DFT results

* amorphous indium-gallium oxide (2:1 In:Ga), O atom (bonded to 2 In and 1 Ga; 2.58 Å from the defect) at interstitial H (charge +1; as a hydroxyl; nearest metals In at 2.5 Å, In at 2.6 Å, In at 2.7 Å, In at 2.7 Å and Ga at 3.2 Å): DFT (r2SCAN) (remark: not checked against measurements; a learned potential made the glass; without the cell's charged background, about 0.2 eV higher per unit of positive charge; with the core hole its sign may differ) initial-state O 1s binding-energy shift (relative to its element's mean in the defect-free film) 0.47 eV, initial-state O 1s binding-energy shift (relative to the same atom without the defect) 0.01 eV
* amorphous indium-zinc oxide (2:1 In:Zn), O atom (bonded to 1 In and 3 Zn; to 2 In and 2 Zn without the defect; 3.23 Å from the defect) at interstitial H (charge -1; as H on metal; nearest metals Zn at 1.7 Å, In at 1.9 Å, Zn at 2.8 Å, Zn at 3.0 Å and Zn at 3.4 Å): DFT (r2SCAN) (remark: not checked against measurements; a learned potential made the glass; usually not the lowest form at this charge; includes a lasting rearrangement of the glass; without the cell's charged background, about 0.2 eV higher per unit of positive charge; with the core hole its sign may differ) initial-state O 1s binding-energy shift (relative to its element's mean in the defect-free film) 0.03 eV, initial-state O 1s binding-energy shift (relative to the same atom without the defect) 0.08 eV
* amorphous gallium-zinc oxide (1:1 Ga:Zn), O atom (bonded to 1 Ga and 2 Zn; 3.66 Å from the defect) at an O vacancy holding one H (charge +1; as H on metal; the missing O was bonded to 1 Ga and 3 Zn; nearest metals Zn at 1.7 Å, Zn at 2.0 Å, Ga at 2.1 Å, Zn at 2.9 Å and Ga at 3.4 Å): DFT (r2SCAN) (remark: not checked against measurements; a learned potential made the glass; without the cell's charged background, about 0.2 eV higher per unit of positive charge; with the core hole its sign may differ) initial-state O 1s binding-energy shift (relative to its element's mean in the defect-free film) -0.36 eV, initial-state O 1s binding-energy shift (relative to the same atom without the defect) 0.11 eV
* amorphous In-Ga-Zn-O (In:Ga:Zn = 10:1:1), O atom (bonded to 3 In and 1 Zn; 3.50 Å from the defect) at interstitial H (charge -1; as H on metal; nearest metals In at 1.8 Å, In at 2.8 Å, Zn at 2.9 Å, Ga at 3.2 Å and In at 3.2 Å): DFT (r2SCAN) (remark: not checked against measurements; a learned potential made the glass; usually not the lowest form at this charge; includes a lasting rearrangement of the glass; without the cell's charged background, about 0.2 eV higher per unit of positive charge; with the core hole its sign may differ) initial-state O 1s binding-energy shift (relative to its element's mean in the defect-free film) 0.32 eV, initial-state O 1s binding-energy shift (relative to the same atom without the defect) 0.23 eV
* amorphous In-Ga-Zn-O (In:Ga:Zn = 2:3:1), O atom (of a hydroxyl; neighbours Ga at 1.90 Å (which has 5 O), In at 2.22 Å (6 O), In at 2.54 Å (4 O); H at 0.977 Å; 0.98 Å from the defect) at interstitial H (charge -1; as a hydroxyl; nearest metals Ga at 2.3 Å, In at 2.7 Å, In at 2.8 Å, In at 3.1 Å and Ga at 3.2 Å): DFT (r2SCAN) (remark: not checked against measurements; a learned potential made the glass; it may ionize in a larger cell; metals trap two of the electrons, and in HSE06 such forms are almost never as stable as charge +1; without the cell's charged background, about 0.2 eV higher per unit of positive charge; with the core hole its sign may differ) initial-state O 1s binding-energy shift (relative to its element's mean in the defect-free film) 1.14 eV, initial-state O 1s binding-energy shift (relative to the same atom without the defect) 1.52 eV
* amorphous InGaZnO4 of low density (4.75 g/cm³), O atom (bonded to 2 In, 1 Ga and 1 Zn; 3.27 Å from the defect) at an O vacancy (charge 0; the missing O was bonded to 2 In and 1 Ga; nearest metals In at 1.5 Å, Ga at 1.7 Å, Zn at 2.5 Å, In at 2.7 Å and Ga at 3.0 Å): DFT (r2SCAN) (remark: not checked against measurements; a learned potential made the glass; includes a lasting rearrangement of the glass; with the core hole its sign may differ) initial-state O 1s binding-energy shift (relative to its element's mean in the defect-free film) 0.17 eV, initial-state O 1s binding-energy shift (relative to the same atom without the defect) -0.12 eV
* amorphous Ga-Zn oxide (Ga:Zn = 2:1), O atom (bonded to 2 Ga and 1 Zn; 2.73 Å from the defect) at an O vacancy holding two H (charge 0; as two H on metals; the missing O was bonded to 2 Ga and 2 Zn; nearest metals Zn at 1.7 Å, Ga at 2.0 Å, Ga at 2.2 Å, Zn at 2.4 Å and Zn at 3.5 Å): DFT (r2SCAN) (remark: not checked against measurements; a learned potential made the glass; with the core hole its sign may differ) initial-state O 1s binding-energy shift (relative to its element's mean in the defect-free film) -0.48 eV, initial-state O 1s binding-energy shift (relative to the same atom without the defect) -0.03 eV
* amorphous indium-gallium oxide (1:2 In:Ga), O atom (bonded to 3 Ga; 3.00 Å from the defect) at an O vacancy holding one H (charge +1; as H on metal; the missing O was bonded to 1 In and 2 Ga; nearest metals Ga at 1.9 Å, In at 2.3 Å, Ga at 2.5 Å, Ga at 2.8 Å and Ga at 3.5 Å): DFT (r2SCAN) (remark: not checked against measurements; a learned potential made the glass; without the cell's charged background, about 0.2 eV higher per unit of positive charge; with the core hole its sign may differ) initial-state O 1s binding-energy shift (relative to its element's mean in the defect-free film) 0.83 eV, initial-state O 1s binding-energy shift (relative to the same atom without the defect) 0.49 eV
* amorphous indium-zinc oxide (1:3 In:Zn), O atom (bonded to 1 In and 3 Zn; 3.68 Å from the defect) at interstitial H (charge +1; as a hydroxyl; nearest metals Zn at 2.2 Å, Zn at 2.3 Å, Zn at 2.5 Å, Zn at 2.7 Å and Zn at 2.7 Å): DFT (r2SCAN) (remark: not checked against measurements; a learned potential made the glass; without the cell's charged background, about 0.2 eV higher per unit of positive charge; with the core hole its sign may differ) initial-state O 1s binding-energy shift (relative to its element's mean in the defect-free film) -0.16 eV, initial-state O 1s binding-energy shift (relative to the same atom without the defect) 0.08 eV
* amorphous In-Ga-Zn-O (In:Ga:Zn = 1:2:1), O atom (bonded to 1 In and 2 Ga; 2.71 Å from the defect) at an O vacancy (charge +2; the missing O was bonded to 2 In, 1 Ga and 1 Zn; nearest metals In at 2.3 Å, In at 2.5 Å, Ga at 2.5 Å, Zn at 2.5 Å and In at 3.3 Å): DFT (r2SCAN) (remark: not checked against measurements; a learned potential made the glass; without the cell's charged background, about 0.2 eV higher per unit of positive charge; with the core hole its sign may differ) initial-state O 1s binding-energy shift (relative to its element's mean in the defect-free film) 0.56 eV, initial-state O 1s binding-energy shift (relative to the same atom without the defect) 0.48 eV
* amorphous In-Ga-Zn-O (In:Ga:Zn = 3:1:1), O atom (bonded to 2 In and 2 Ga; to 1 In and 2 Ga without the defect; 3.38 Å from the defect) at interstitial H (charge -1; as a hydroxyl; nearest metals Zn at 2.5 Å, In at 2.6 Å, In at 2.6 Å, Ga at 2.6 Å and In at 2.9 Å): DFT (r2SCAN) (remark: not checked against measurements; a learned potential made the glass; metals trap two of the electrons, and in HSE06 such forms are almost never as stable as charge +1; includes a lasting rearrangement of the glass; without the cell's charged background, about 0.2 eV higher per unit of positive charge; with the core hole its sign may differ) initial-state O 1s binding-energy shift (relative to its element's mean in the defect-free film) 0.02 eV, initial-state O 1s binding-energy shift (relative to the same atom without the defect) -0.01 eV
* amorphous In-Ga-Zn oxide (In:Ga:Zn = 1:3:6), O atom (of a hydroxyl; neighbours Zn at 1.97 Å (which has 4 O), Zn at 2.07 Å (4 O), In at 2.34 Å (6 O); H at 0.993 Å; 0.99 Å from the defect) at interstitial H (charge +1; as a hydroxyl; nearest metals Zn at 2.3 Å, Zn at 2.4 Å, Zn at 2.5 Å, Zn at 2.6 Å and In at 2.8 Å): DFT (r2SCAN) (remark: not checked against measurements; a learned potential made the glass; includes a lasting rearrangement of the glass; without the cell's charged background, about 0.2 eV higher per unit of positive charge; with the core hole its sign may differ) initial-state O 1s binding-energy shift (relative to its element's mean in the defect-free film) 0.80 eV, initial-state O 1s binding-energy shift (relative to the same atom without the defect) 0.59 eV